| formula | symmetry | case | experimental value | functional | remark | result |
|---|---|---|---|---|---|---|
| CuBeAl2GeAs3S2 | C222 | - | - | r²SCAN | - | formation energy -0.58 eV per atom |
| Ac2ScN3 | C2/c | neutral N vacancy, N-rich | - | r²SCAN | - | defect formation enthalpy ΔHf 3.60 eV |
| LiBaAl3N4 | P-1 | - | - | r²SCAN | - | crystallographic density Dx 4.30 g/cm3; ΔE vs. competing phases 25 meV atom⁻¹; cohesive energy per atom 5.02 eV per atom |
| ScGeTe3 | R-3 | - | - | vdW-DF3-opt2 | - | formation energy -0.64 eV per atom |
| Ba2CaB2N4 | R-3m | - | - | HSE | - | magnetization M 0.00 μB/atom |
| ZrSi2 | Cmcm | (010) surface | - | r²SCAN | - | r2SCAN molecular adsorption energy of H2 -0.07 eV |
| Cs2LiLuCl6 | Fm-3m | - | - | r²SCAN+rVV10 | - | atomic volume 27.4 Å³ per atom |
| CuMgBeAlS4 | Pc | - | - | r²SCAN | - | electron density-of-states effective mass 0.40 m0; hole density-of-states effective mass 3.86 m0; smallest vertical gap to the next band up among states near the conduction band edge 0.24 eV; lightest principal electron mass 0.32 m0; largest principal value of the conduction-band effective mass tensor 0.47 m0; splitting between the spin-up and spin-down conduction band minima 0.00 eV |
| Ag4SnGe3P4H12I8Br4 | P1 | - | - | HSEsol | - | crystallographic density Dx 4.16 g/cm3; ΔE vs. competing phases 13 meV atom⁻¹ |
| Rh2GaAl | Fm-3m | (110) facet | - | r²SCAN | - | surface energy 1.63 J m-2 |
| HgCd3In8Se16 | P-4m2 | - | - | r²SCAN | - | high-frequency dielectric constant ε∞ (r2SCAN) 8.54 |
| Li3La4ZnSbO4Te3 | Cm | - | - | r²SCAN | - | atomic volume 21.6 Å³ per atom |
| Ca3Si8H | R-3m | - | - | r²SCAN | - | bulk elastic modulus 70 GPa |
| Co2Zn | P4_32_12 | - | - | r²SCAN | - | elastic shear modulus 67 GPa; E 175 GPa |
| LiMgBN2 | I-4m2 | - | - | HSE | - | computed E_gap 3.85 eV |
| NaInTe2 | I4/mcm | - | - | r²SCAN | - | formation energy -0.75 eV per atom |
| FeCo2Si3 | Cmmm | (100) surface | - | r²SCAN | - | E_vac − EF 4.92 eV |
| Cd2SnGeN4 | Pmn2_1 | - | - | HSE | - | computed E_gap 0.96 eV |
| Be2TeSe | Pna21 | interstitial H | - | r²SCAN, against HSE06's band edges | - | donor CTL below the CB minimum 2.41 eV; depth of the deepest CTL from the closest band edge 1.05 eV; defect acceptor level above the valence band edge 1.05 eV; defect formation energy of interstitial hydrogen in the +1 charge state for EF at the top of the valence band 1.29 eV |
| WC | P63/mmc | no spin | WC (P-6m2): density 15.77 g/cm³ (X-ray); WC (hexagonal, P-6m2): cohesive energy 8.31 eV per atom (atomization energy from thermochemical data at 298 K) | r²SCAN | - | crystallographic density Dx 15.90 g/cm3; cohesive energy per atom 7.73 eV per atom; density of states at the Fermi level 0.217 per eV per atom |
| LaZnAsO | R-3m | - | - | r²SCAN | - | atomic volume 19.5 Å³ per atom |
| YHf2N3 | P-3m1 | - | - | HSE | - | computed E_gap 0.00 eV |
| Li4SrO | P4/nmm | (112) surface | - | r²SCAN | - | surface energy 0.53 J m-2 |
| LaGdO3 | P3m1 | - | - | r²SCAN | - | atomic volume 15.3 Å³ per atom |
| RbGaPo2 | C2/c | - | - | HSE | - | computed E_gap 1.75 eV |
| Rb3GdSc2O6 | C2/m | - | - | r²SCAN | the magnetic order is undecided | maximum atomic magnetic moment μ_max 6.85 μB; saturation magnetization 0.43 T; lowest energy among non-FM spin configurations, referenced to FM 0.0 meV per magnetic atom |
| CoZn | I4_1/amd | - | - | r²SCAN | - | elastic shear modulus 55 GPa; E 146 GPa |
| CsTi15AlSn4Bi4 | P-6m2 | - | - | a learned potential, on a structure that the potential relaxed and DFT didn't | - | MLIP-relaxed volume (no DFT relaxation) 21.78 Å³ per atom; E_f (MLIP energy and geometry, not DFT-relaxed) -0.315 eV per atom; MLIP energy above competing phases (MLIP-relaxed structure, no DFT relaxation) 47 meV atom⁻¹ |
| Zr2NiP2 | P6_3/mmc | (11-28) facet, spin-paired calculation | - | r²SCAN | - | surface energy 1.80 J m-2 |
| Er3Sb5O12 | I-43m | - | - | r²SCAN | - | crystallographic density Dx 7.06 g/cm3; ΔE vs. competing phases -43 meV atom⁻¹ |
| RbGa3O5 | P2_12_12_1 | (011) facet | - | r²SCAN | - | E_vac − E_VBM 5.80 eV |
| KBaTeF | P4/nmm | - | - | r²SCAN+rVV10 | - | elastic shear modulus 14 GPa; E 37 GPa |